Q: What does r²SCAN+rVV10 give for the band of the O-H stretch of weakly hydrogen-bonded OH bonded to Si (the higher in wavenumber of 2 such; 2 modes per cell) at the reacting site before the step Ru(chd)(CO)3 → Ru(chd)(CO)2* + CO (chd = 1,3-cyclohexadiene) on hydroxylated α-cristobalite SiO$_{2}$(101) (single silanols, 4.9 OH/nm²) (1.6 nm² cell) (remark: not checked against measurements)?
A: The infrared intensity I$_{⊥}$ (per cell, field perpendicular to the surface plane) is 9.1 km/mol.